compound & symmetry & theory & rigidity modulus [GPa] & Young's modulus E [GPa] \\
\hline
CoPd5Si3 & Amm2 & r²SCAN & 52 & 142 \\
YMnC2 & Cmcm & r²SCAN & 118 & 289 \\
Ba3Sn4Ge2 & Pnma & r²SCAN & 15 & 38 \\
VPd5Te & P4/mmm & r²SCAN & 48 & 130 \\
BiNbO4 & Cc & r²SCAN & 22 & 56 \\
ε-FeO(OH) & - & r²SCAN+U & 91 & 226 \\
LiV2O4 & Imma & r²SCAN+U & 67 & 170 \\
SrSnN2 & R-3m & r²SCAN & 80 & 202 \\
Cs13Fe17O32 & I-4 & r²SCAN+U & 30 & 77 \\
FeCoSi & F-43m & r²SCAN & 78 & 205 \\
Ti11CrAl6N6 & P31m & r²SCAN & 128 & 305 \\
YNiSi & P-6m2 & r²SCAN & 43 & 115 \\